DFT results

compound  symmetry  system  functional  remark  E_vac − E_F [eV]
orthorhombic W2CoNi (110) surface  No. 47  10.9 Å thick  PBE  -  5.10
WPCl  -  neutral W_P defect in a sheet, cell size N_atoms = 36  LDA  doubtful  5.60
cubic CeSn3 (111) surface  No. 221  5.4 Å thick  PBE  -  3.62
hexagonal VSnH (11-20) surface  No. 187  4.9 Å thick  PBEsol  -  3.86
orthorhombic TiPtSi (010) surface  No. 62  7.6 Å thick  PW91  -  4.67
NbMn2Al  Fm-3m  (110) surface, 4.2 Å film  PBE  -  4.34
ordered Sn0.5Ge0.5BiSbSe4  -  nanosheet  PBE+D3(BJ)  doubtful  5.46
rhombohedral MnTiSe3  No. 160  nanosheet, 2 monolayers  LDA  not the ground state; doubtful  5.14